First-principles data

Fe₂CoPd₉ in P4/mmm, No. 123 / PET-OMat-S (machine-learned potential) (remark: without LO-TO splitting) / highest optical phonon frequency at Γ: 208 cm⁻¹
C₇H₆ClNO₂ in P1̄, No. 2, under an applied pressure of 3 GPa / rVV10 / calculated lowest direct band-gap energy E_dir: 3.199 eV
Sr₂SiO₄ (strontium orthosilicate) in I4/mmm, No. 139 / DFT (PBEsol) / static dielectric constant κ: 16.1
Cr2Ir3Cu in P4/mmm / DFT-LDA / DOS near EF (about ±0.2 eV): 0.910 states/eV per atom